First-principles data

At the EAM (force field) level, CoPtAgCu [Pmm2] (remark: without LO-TO splitting) shows an ω_max(Γ) of 251 1/cm.